Calculated properties

compound	symmetry	case	theory	result	experiment
cubic perovskite LaCuO3	-	initial symmetry P4/mmm	DFT-r2SCAN	ρ 7.329 g/cm^3; average distance from each atom to its closest neighbor 2.081 Å; unit cell dimension a 3.843 Å; shortest Cu nearest-neighbor distance 1.921 Å	-
rocksalt MgO	-	-	rVV10	ρ 3.481 g/cm^3; average distance from each atom to its closest neighbor 2.126 Å; unit cell dimension a 4.252 Å; Mg-site bond length averaged over the 4 nearest neighbours 2.126 Å	density = 3.57 g/cm³ (periclase, ceramic, 298 K), a = 4.213 Å (face-centred cubic)
Sc2BiRuO6	R3, rhombohedral	-	DFT-PBEsol	ρ 6.787 g/cm^3; average distance from each atom to its closest neighbor 2.071 Å; unit cell dimension a 5.435 Å; c 14.23 Å; Ru-site bond length averaged over the 6 nearest neighbours 2.052 Å	-
fluorite ThO2	-	biaxially strained by +2% in the (001) plane	DFT-r2SCAN	ρ 9.702 g/cm^3; average distance from each atom to its closest neighbor 2.449 Å; d_min(Th–first shell) 2.449 Å; longest Th–X distance (X = first-shell neighbor) 2.449 Å; relative change in the (001) interplanar spacing -1.165 %	unstrained ThO2 (face-centered cubic, Fm-3m): density = 10 g/cm³ (298 K, x-ray)
TaTiC2	P4/mmm, tetragonal	-	DFT-PBE	ρ 9.789 g/cm^3; average distance from each atom to its closest neighbor 2.200 Å; unit cell dimension a 3.122 Å; c 4.399 Å; Ti-site bond length averaged over the 6 nearest neighbours 2.205 Å	-
NbV4MoC6	P-6m2	-	DFT-PBEsol	ρ 6.651 g/cm^3; average distance from each atom to its closest neighbor 2.122 Å; unit cell dimension a 2.872 Å; c 16.25 Å; V-site bond length averaged over the 6 nearest neighbours 2.116 Å	-
MgAl2O4	Pnma, orthorhombic	-	DFT-PBE	ρ 3.632 g/cm^3; average distance from each atom to its closest neighbor 1.871 Å; unit cell dimension a 9.215 Å; lattice constant b 5.748 Å; c 4.911 Å; Mg-site bond length averaged over the 4 nearest neighbours 2.004 Å	MgAl2O4 (spinel, Fd-3m): density = 3.583 g/cm³ (at STP)
Si3Fe	Fm-3m, cubic	-	DFT-PBE	ρ 4.660 g/cm^3; average distance from each atom to its closest neighbor 2.531 Å; unit cell dimension a 5.845 Å; Si-site bond length averaged over the 8 nearest neighbours 2.531 Å	-
TiVS3Se	P3m1	-	PBE+D3(BJ)	ρ 4.193 g/cm^3; average distance from each atom to its closest neighbor 2.408 Å; unit cell dimension a 3.261 Å; c 11.78 Å; V-site bond length averaged over the 6 nearest neighbours 2.378 Å	-
ZrHf2C2N	P3m1, trigonal	-	DFT-PBEsol	ρ 11.11 g/cm^3; average distance from each atom to its closest neighbor 2.278 Å; unit cell dimension a 3.249 Å; c 7.952 Å; Zr-site bond length averaged over the 6 nearest neighbours 2.305 Å	-
CaTaSbO6	F-43m, cubic	-	DFT-PBEsol	ρ 6.091 g/cm^3; average distance from each atom to its closest neighbor 2.043 Å; unit cell dimension a 7.821 Å; Sb-site bond length averaged over the 6 nearest neighbours 1.959 Å	-
Ge2Si	Fm-3m, cubic	-	DFT-PBE	ρ 4.783 g/cm^3; average distance from each atom to its closest neighbor 2.694 Å; unit cell dimension a 6.221 Å; Ge-site bond length averaged over the 4 nearest neighbours 2.694 Å	-
Cs2AgYCl6	P4/mmm, tetragonal	-	DFT-PBEsol	ρ 3.638 g/cm^3; average distance from each atom to its closest neighbor 2.767 Å; unit cell dimension a 5.254 Å; c 11.17 Å; Y-site bond length averaged over the 6 nearest neighbours 2.603 Å	-
SnSiO4	R-3m, rhombohedral	-	DFT-PBE	ρ 2.558 g/cm^3; average distance from each atom to its closest neighbor 1.696 Å; unit cell dimension a 5.786 Å; c 28.33 Å; Sn-site bond length averaged over the 4 nearest neighbours 1.922 Å	-
ZrTaAlC	P-3m1	-	DFT-PBEsol	ρ 8.340 g/cm^3; average distance from each atom to its closest neighbor 2.382 Å; unit cell dimension a 3.180 Å; c 14.15 Å; Zr-site bond length averaged over the 3 nearest neighbours 2.246 Å	-
Fe3C2	Pnma	-	DFT-PBE	ρ 7.589 g/cm^3; average distance from each atom to its closest neighbor 1.961 Å; unit cell dimension a 5.469 Å; lattice constant b 2.740 Å; c 11.19 Å; average Fe-site bond length (first coordination sphere) 2.009 Å	-